First-principles data

SrCaNBr [P-3m1], on the lattice of SrCaNI / PBE0 / calculated smallest direct gap: 3.415 eV